| formula | space group | case | theory | remark | result |
|---|---|---|---|---|---|
| amorphous In-Zn-O with In:Zn = 1:1 | - | O atom (bonded to 3 In and 1 Zn; 3.32 Å from the defect) at an O vacancy holding one H (charge +1; as H on metal; the missing O was bonded to 1 In and 3 Zn; nearest metals Zn at 1.9 Å, Zn at 2.0 Å, Zn at 2.2 Å, In at 2.4 Å and Zn at 3.0 Å) | LAK on r2SCAN geometries | such values missed their lab check; a learned potential made the glass | oxygen-17 quadrupolar coupling C_Q -1.90 MHz |
| amorphous multicomponent oxide with In, Ga and Zn cations in a mole ratio of 2:1:2 | - | O atom (neighbours Zn at 1.95 Å (which has 4 O), In at 2.08 Å (5 O), Ga at 2.15 Å (5 O), Zn at 2.18 Å (5 O)), defect-free quenched configuration #2, spectral broadening 1 eV, measured ZnO peak used as the energy calibration standard | r2SCAN with half a core hole | not checked against measurements; a learned potential made the glass | X-ray absorption cross-section σ at O K-edge peak 1 of 4 0.83 Mb; maximum cross-section σ_max of O K-edge absorption peak 2 of 4 0.92 Mb; O K-edge XANES intensity at the top of peak 3 of 4 (as a cross section) 0.96 Mb; oxygen K-edge X-ray absorption cross section at peak 4 of 4 0.46 Mb |
| one Pt atom on free-standing monolayer 1H-TaS2 with one S vacancy in the upper face | - | at the transition state for passing through | rev-vdW-DF2 | - | energy cost of deforming the sheet 3.47 eV |
| clean (0001) surface of ruthenium | - | HfCl4 adsorbed on a full inhibitor layer of 1,2,4-triazole (bound by triazole → C2H3N3*; 3.8 per nm²), 1.57 nm² supercell, gas pressure 10 Pa | transition-state theory on optB88-vdW//r2SCAN+rVV10 | not checked against measurements; with estimated vibrations | log10 θeq of the intact molecule at 250 °C, neglecting reactions 0.0 |
| low-density a-InGaZnO₄ model with ρ = 4.75 g·cm⁻³ | - | Zn atom (bonded to 4 O; to 3 O without the defect; 3.29 Å from the defect) at an O vacancy (charge +2; the missing O was bonded to 1 In and 2 Ga; nearest metals In at 2.5 Å, Ga at 2.6 Å, Ga at 2.8 Å, Zn at 3.3 Å and Zn at 3.3 Å) | HSE06 on r2SCAN geometries | such values missed their lab check; a learned potential made the glass | QCC C_Q for Zn-67 43.7 MHz |
| Si-doped monoclinic HfO₂ (P21/c) with 6.25% of cation sites substituted | - | coherent with the (111) plane of the polar phase at +3% biaxial strain, in its own most stable orientation, one SQS supercell (Hf₃₀Si₂O₆₄) | r2SCAN meta-GGA | not checked against measurements | mean strain-clamped static permittivity, electronic plus ionic 19.5; static permittivity normal to the film at fixed strain, with its long axis at about 55° to the film's normal, its twofold axis at about 55° to the film's normal and the normal within its obtuse angle 18.8; mean high-frequency relative permittivity 4.56; smallest principal static relative permittivity, strain-clamped 16.1; intermediate principal value of the clamped static dielectric tensor 20.8; largest eigenvalue of the static dielectric tensor at fixed strain 21.6 |
| isolated neutral Cu–Rh atom pair | - | lowest potential curve found, separated-atom asymptote set to zero | scalar-relativistic r2SCAN | not checked against measurements | two-body interaction energy at 0.7 Å separation 576.1 eV; two-body interaction energy at 0.8 Å separation 335.2 eV; two-body interaction energy at 0.9 Å separation 203.4 eV; two-body interaction energy at 1 Å separation 125.5 eV; two-body interaction energy at 1.1 Å separation 77.38 eV; two-body interaction energy at 1.2 Å separation 47.41 eV |
| clean C54 TiSi₂(001) versus amorphous SiO₂ with 4.1 OH groups per nm² | - | initial uptake of tricarbonyl(trimethylenemethane)ruthenium after the inhibitor acetylacetone (enol) (100 Pa; a layer with a one-molecule gap in each cell wherever it stays), partial pressure of the precursor: 10 Pa | transition-state theory on optB88-vdW//r2SCAN+rVV10 (no better than guessing on published processes) | r2SCAN+rVV10 missed its lab check on sticking probabilities; first steps on ideal surfaces, not a film's selectivity; one patch of a glass that a learned potential made; the limits are for a further step that takes 1 s or no time; the reference surface relaxed to a lower form; the slab has a lower form; this approach missed its lab check on selectivity; uptake on TiSi2(001) is rough | lower-bound estimate of the decadic logarithm of the uptake-rate ratio of TiSi₂(001) to SiO₂ at 250 °C 4.5; lower-bound estimate of the decadic logarithm of the uptake-rate ratio of TiSi₂(001) to SiO₂ at 350 °C 1.9; upper-bound log10 uptake-rate ratio TiSi₂(001)/SiO₂ at 250 °C 6.7; upper-bound log10 uptake-rate ratio TiSi₂(001)/SiO₂ at 350 °C 8.7 |
| gas-phase reaction B(NEt2)3 + H2S → B(NEt2)2(SH) + HNEt2 | - | - | transition-state theory on ωB97M-V//PBE0-D3(BJ) | not checked against measurements; the barrier from the reactants' complex may be much higher | log10 of the pseudo-first-order rate constant in s⁻¹ at 100 Pa of co-reactant and 200 °C -5.9; log10 of the pseudo-first-order rate constant in s⁻¹ at 100 Pa of co-reactant and 300 °C -4.4; log10 of the pseudo-first-order rate constant in s⁻¹ at 100 Pa of co-reactant and 400 °C -3.4 |
| In₄NiSr | Cmcm | r2SCAN-relaxed structure, a < c < b | PBEsol + Boltzmann transport with a constant mean free path | the same calculation in r2SCAN missed its lab check | low-field Hall coefficient R0 for H ∥ a at T = 295 K -1.51 ×10⁻¹⁰ m³/C; weak-field ordinary Hall coefficient at 295 K with the magnetic field along the b axis 0.339 ×10⁻¹⁰ m³/C; 295 K low-field ordinary Hall coefficient (B along c, electrons negative, holes positive) 2.29 ×10⁻¹⁰ m³/C; direction-averaged ordinary low-field Hall coefficient RH at 295 K (negative for electrons) 0.372 ×10⁻¹⁰ m³/C |
| amorphous multicomponent oxide with In, Ga and Zn cations in a mole ratio of 4:2:3 | - | O atom (bonded to 1 In, 1 Ga and 1 Zn; 3.68 Å from the defect) at an O vacancy (charge +2; the missing O was bonded to 2 In and 2 Zn; nearest metals Zn at 2.3 Å, In at 2.5 Å, Zn at 2.6 Å, In at 3.1 Å and In at 3.3 Å) | HSE06 on r2SCAN geometries | such values missed their lab check; a learned potential made the glass | oxygen-17 quadrupolar coupling C_Q 5.13 MHz |
| clean (111) surface of copper | - | reaction Hf(NMe2)4 → C8H23HfN4* + H* (by C-H scission; Hf(NMe2)4 = tetrakis(dimethylamido)hafnium) at a full inhibitor layer of 1,2,4-triazole (bound by triazole → C2H2N3* + ½ H2; 5.4 per nm²), 1.48 nm² supercell, gas pressure 10 Pa | transition-state theory on optB88-vdW//r2SCAN+rVV10 | not checked against measurements; the inhibitors move aside, over an unknown barrier; with estimated vibrations | kB T² d ln k/dT for the reaction from the adsorbed state at 250 °C 1.39 eV; log10 of the rate constant from the adsorbed state in s⁻¹ at 250 °C -0.3; log10(k_−1/s⁻¹) for the reverse step at 250 °C 0.1; log10 of the reactive sticking probability at 250 °C -2.5 |
| wurtzite AlN co-doped with Ga (12.5% of cation sites) and La (12.5% of cation sites) | - | fully relaxed, single Al₃₆Ga₆La₆N₄₈ SQS | HSE06 hybrid DFT | - | ε⊥^S (static, E ⊥ c) 10.50; low-frequency dielectric constant for E ∥ c, clamped cell 12.42 |
| gaseous HCNH | - | name: iminomethyl radical | CCSD(T)//ωB97X-D3(BJ) | - | adiabatic ionisation energy 7.01 eV; adiabatic EA 0.40 eV |
| Al atom adsorbed on the Al-terminated (101) surface of Al₄Ca (space group I4/mmm) | - | without reconstruction, thermodynamically most stable termination | r2SCAN + transition-state theory with r2SCAN vibrations | this method missed its lab check on pure metals' adatoms; this ideal face wouldn't be stable in equilibrium | log10 of the surface-defect hopping diffusivity in cm²/s at 300 °C, transverse to [010] -9.4 |
| amorphous In-Ga-O with In:Ga = 1:1 | - | O atom (bonded to 1 In and 2 Ga; 2.81 Å from the defect) at an O vacancy (charge 0; the missing O was bonded to 3 In; nearest metals In at 1.8 Å, In at 2.0 Å, In at 2.0 Å, Ga at 3.2 Å and In at 3.6 Å) | LAK on r2SCAN geometries | such values missed their lab check; a learned potential made the glass | oxygen-17 quadrupolar coupling C_Q 5.63 MHz |